Q: What does LDA give for InRb2CsBr3Cl (space group Pm, monoclinic)?
A: The electron effective mass is 0.57 m_e.

Q: What does mBJ give for AgAsO3 (space group C2/m)?
A: The electron effective mass is 0.39 m_e.